r2SCAN+rVV10 run on Mg₂SiSe₄ (Pnma), (100) surface finished: ionization energy = 6.3 eV
r²SCAN run on Ho₄PdZn₃ (P4/mmm) finished: formation energy = -0.5 eV per atom